the intermediate in the aqueous cleavage of the W-O bond of WO2(OH)-OWO2OH (a cluster model of WO3) by HF, 1 further explicit water, etchant at 1 mol/L, a path on which the metal first binds the new group; at this point: with the bond whole and a new group other than water on the metal
functional: B3LYP-D4/C-PCM
W-O bond distance (bond to the leaving group): 1.959 angstrom
interatomic distance between W and F in the new bond: 1.918 angstrom
entering group–reaction centre–leaving group bond angle: 153 degrees